DFT results

1. solute S at the Mo(110)/bcc-Ta(110) CSL heterointerface, Γ = 1/0.63 atoms/nm², 9:8 interface supercell, twisted by 19.5°, Ta lattice strained 1.1% and 1.1%: r2SCAN meta-GGA (remark: not checked against measurements; an idealized interface, with no sites tried inside the Ta; an atom of the conductor has entered the other material) surface segregation energy E_seg^surf relative to substitution in bulk Mo, solute on the Mo fracture surface (negative if bound) -5.72 eV
2. Cu at the Σ11 (332)[1-10] symmetric tilt grain boundary in bcc Mo, one solute atom per 0.93 nm²: r2SCAN meta-GGA (remark: not checked against measurements) FS segregation energy with the solute in its most stable site on either fracture surface, substitutional site in bulk Mo as zero (negative = bound) -1.39 eV
3. cobalt at the coincidence-lattice interface of molybdenum (110) with the titanium-terminated (111) face of TiN, Γ = 1/0.98 atoms/nm², 14:13 interface supercell, twisted by 0.8°, TiN lattice strained 0.2% and -2.7%: r2SCAN meta-GGA (remark: not checked against measurements; an idealized interface, with no sites tried inside the TiN) surface segregation energy E_seg^surf relative to substitution in bulk Mo, solute on the TiN fracture surface (negative if bound) -0.01 eV
4. F at the coincidence interface of Mo(110) with Ru(0001), one solute atom per 1.05 nm², matched at 15:16 surface cells, rotated by 24.7°, Ru strained by 3% and 0.9%: r2SCAN meta-GGA (remark: not checked against measurements; an idealized interface, with no sites tried inside the Ru) surface segregation energy E_seg^surf relative to substitution in bulk Mo, solute on the Mo fracture surface (negative if bound) -5.28 eV
5. Co at the coincidence interface of Mo(110) with β-Si3N4(0001), one solute atom per 1.05 nm², matched at 15:2 surface cells, rotated by 19.5°, Si3N4 strained by 3.6% and 1.5%: r2SCAN meta-GGA (remark: not checked against measurements; an idealized interface, with no sites tried inside the Si3N4) surface segregation energy E_seg^surf relative to substitution in bulk Mo, solute on the Mo fracture surface (negative if bound) -0.47 eV
6. Nb at the coincidence interface of Mo(110) with O-terminated α-quartz SiO2(0001), one solute atom per 1.19 nm², matched at 17:6 surface cells, rotated by 4.7°, SiO2 strained by -0.9% and -4.3%: r2SCAN meta-GGA (remark: not checked against measurements; an idealized interface, with no sites tried inside the SiO2; the partner has distorted; the conductor would break within itself first; the fracture surfaces are metastable; the bare oxygen-rich face may have a lower form) surface segregation energy E_seg^surf relative to substitution in bulk Mo, solute on the Mo fracture surface (negative if bound) -0.19 eV
7. W at the Mo(110)/TaN(0001) coincidence interface with Ta-terminated WC-type TaN, Γ = 1/1.05 atoms/nm², 15:14 interface supercell, twisted by 0.4°, TaN lattice strained 1.4% and -0.7%: r2SCAN meta-GGA (remark: not checked against measurements; an idealized interface, with no sites tried inside the TaN; the host has moments that may be an artifact) surface segregation energy E_seg^surf relative to substitution in bulk Mo, solute on the TaN fracture surface (negative if bound) 1.63 eV
8. F at the coincidence-site interface formed by joining Mo(110) to Ti(0001), Γ = 1/1.05 atoms/nm², 15:14 interface supercell, twisted by 0.4°, Ti lattice strained 1.4% and -0.6%: r2SCAN meta-GGA (remark: not checked against measurements; an idealized interface, with no sites tried inside the Ti; the partner has distorted; a lower, rearranged form isn't counted; the host has moments that may be an artifact) energy change on moving the solute from a substitutional site in bulk molybdenum to the titanium fracture surface (negative if bound) -6.77 eV